Compound; Method; Energy from the start [eV]
Si: the Si(001) surface with 2 Ge, 1 Si and 2 H added, structure c4ee3c; PBEsol; -0.44